Computed values

Sr<sub>2</sub>BiGaO<sub>6</sub> [P2<sub>1</sub>/c] / HSE06 / theoretical least direct gap: 2.13 eV / theoretical band gap with spin-orbit coupling: 2.13 eV / density: 7.06 g/cm³ / energy above competing phases: 41 meV/atom
Mg<sub>2</sub>ZnTeO<sub>6</sub> [Pna2<sub>1</sub>] / HSE06 / theoretical least direct gap: 4.36 eV
CsMgP [P4/nmm] / HSE06 / theoretical least direct gap: 2.01 eV
In2GaAs3 [Imm2] / HSE06 / theoretical least direct gap: 0.53 eV / theoretical band gap with spin-orbit coupling: 0.43 eV
monoclinic Y<sub>2</sub>O<sub>3</sub> / HSE06 / theoretical least direct gap: 5.84 eV / theoretical band gap with spin-orbit coupling: 5.62 eV / density: 5.49 g/cm³ / energy above competing phases: 48 meV/atom [expt.: density 5.43 g/cm³ (monoclinic); Y2O3 (Ia-3): band gap 5.7 eV, band gap 5.6 eV (approximate)]
VMoO5 [C2/m] / r2SCAN+U / theoretical least direct gap: 1.14 eV [expt.: VMoO5 (P4/n): optical gap 0.9 eV (direct allowed plot, lower of two edges, photoacoustic spectroscopy)]
Cs<sub>2</sub>K<sub>3</sub>Li<sub>3</sub>BaMgNi<sub>2</sub>As<sub>4</sub>S<sub>4</sub> [P-1] / HSE06 / theoretical least direct gap: 1.76 eV / theoretical band gap with spin-orbit coupling: 1.71 eV
Rb<sub>2</sub>MgZn<sub>2</sub>Si<sub>2</sub>H<sub>10</sub> [P-1] / r2SCANh / theoretical least direct gap: 3.17 eV / density: 2.46 g/cm³ / energy above competing phases: 21 meV/atom
CuZnSc2GaO6 [R3m] / HSE06 / theoretical least direct gap: 3.82 eV
rock-salt NaF / HSE06 / theoretical least direct gap: 8.64 eV [expt.: band gap 11.6 eV (NaCl structure)]
Na<sub>4</sub>Cu<sub>6</sub>Mg<sub>2</sub>As<sub>4</sub>SeS<sub>12</sub> [I-42m] / r2SCAN / theoretical least direct gap: 1.63 eV
TcAlGe [C2/c] / r2SCAN / theoretical least direct gap: 0.85 eV